DFT results

Compound, Symmetry, Case, Method, Remark, Principal ¹⁷O hyperfine value (smallest in size) [MHz], Principal ¹⁷O hyperfine value (middle in size) [MHz], Principal ¹⁷O hyperfine value (largest in size) [MHz], Core-polarization part of the isotropic ¹⁷O hyperfine coupling [MHz]
sapphire (Al2O3), -, "P_O, charge 0, spin 1/2, about C2 symmetry, nucleus: O with 4 Al at 1.87 to 1.98 Å, 2.76 Å from the atom with the most spin, mean of 2 alike", DFT-HSE06, -, -35.9, -36.0, -63.0, 6.77
alpha-quartz SiO2, P3221, "P on Si's site next to interstitial H, charge -1, spin 1/2, about C1 symmetry, nucleus: O with 2 Si at 1.61 Å, 3.78 Å from the atom with the most spin", DFT-HSE06, this charge is never the stable one, -4.91, -4.94, -6.79, 0.22
monoclinic HfO2, -, "Fe_i, charge 0, spin 1, about C1 symmetry, nucleus: O with 1 Fe at 2.04 Å and 4 Hf at 2.16 to 2.32 Å, 2.04 Å from the atom with the most spin", DFT-HSE06, -, -9.59, -9.82, -12.2, 0.55